Task: estimate the GGA-PBEsol result for Ir4GeSi3 in Pm (on the lattice of Pt4GeSi3).
Answer: average DOS within approximately ±0.2 eV of the Fermi level 0.575 states/eV per atom